First-principles data

With r²SCAN+rVV10, we obtain for a Hf atom (in a molecule with no bond to the surface; bonded to 3 N and 5 C) of intact adsorbed HfCp(NMe2)3 on amorphous SiO2 with 4.1 Si-CH3 per nm² (coverage 0.69 per nm²) (remark: one small patch, and a learned potential made the glass) a shortest bond length Hf-N of 2.04 Å, a longest bond length Hf-N of 2.05 Å, a shortest bond length Hf-C of 2.53 Å, a longest bond length Hf-C of 2.58 Å and a height above the adsorbate-free surface's top heavy atom of 2.2 Å.